compound, system, theory, remark, leading-edge position of the O K-edge XAS at σ_abs = 0.25 Mb [eV], "E_centroid (O K-edge XAS, 528–548 eV) [eV]", energy of the 1st of 2 peaks in the oxygen K-edge X-ray absorption spectrum [eV], O K-edge XAS peak position (peak 2 of 2) [eV]
low-density a-InGaZnO4 (ρ = 5.24 g/cm³), "O atom (neighbours Ga at 1.81 Å (which has 4 O), Zn at 1.89 Å (3 O), In at 2.08 Å (5 O)), quenched structure 4, no defects, broadening of 1 eV, energy axis shifted so the ZnO peak matches experiment", r2SCAN with half a core hole, such values missed their lab check; a learned potential made the glass, 532.69, 538.60, 535.3, 537.4